Simulation summary

r2SCAN predicts that grain-boundary Mn in fcc Cu, S11 (332)[1-10] symmetric tilt boundary (replacing copper 0.7 Å from the grain-boundary plane, one solute atom for every 1.20 nm²) (remark: this method missed its lab check) has a segregation energy from substitutional solution in bulk copper (negative when the solute is bound) of -0.07 eV.